Simulation summary

MoTe2(001) (P2_1/m)/ZrO2(111) (Fm-3m) interface by r²SCAN+rVV10 with HSE06 band edges (remark: this method failed a lab check: a barrier's change between two metals on one substrate) → Schottky barrier to the conduction band 2.31 eV, Schottky barrier to the valence band 2.68 eV
Ca(100) (Fm-3m)/CaS(100) (Fm-3m) interface by r²SCAN+rVV10 with HSE06 band edges (remark: this method failed a lab check: a barrier's change between two metals on one substrate) → Schottky barrier to the conduction band 0.201 eV, Schottky barrier to the valence band 3.19 eV
W5O12 [Aem2], partner: Pd(001) by r²SCAN+rVV10 → DFT (r2SCAN+rVV10) work of adhesion to the palladium (001) surface 1.01 J/m^2
trigonal Ir2TiMg2 [P-3m1] by r²SCAN → net spin moment 0.0 μB/atom
Ru(0001) in contact with TaN-terminated ε-TaN-type TaN(0001) by r²SCAN+rVV10 → separation work 3.08 J/m^2, work of adhesion (capped at twice the metal surface energy) 3.08 J/m^2, wetting angle θ 92.8 deg, separation between the metal and substrate slabs 2.01 Å
Zr(0001) in contact with KMgF3(110) by r²SCAN+rVV10 (remark: this method failed a lab check: a work of adhesion's change between two substrates) → separation work 0.990 J/m^2, work of adhesion (capped at twice the metal surface energy) 0.990 J/m^2, wetting angle θ 119 deg
Au(111) (Fm-3m)/InF3(0001) (R-3c) interface by r²SCAN+rVV10 with HSE06 band edges (remark: this method failed a lab check: a barrier's change between two metals on one substrate) → Schottky barrier to the conduction band 1.87 eV, Schottky barrier to the valence band 4.56 eV
PdTe2(0001) (P-3m1)/BAs(110) (F-43m) interface by r²SCAN+rVV10 with HSE06 band edges (remark: this method failed a lab check: a barrier's change between two metals on one substrate) → Schottky barrier to the conduction band 1.30 eV, Schottky barrier to the valence band 0.458 eV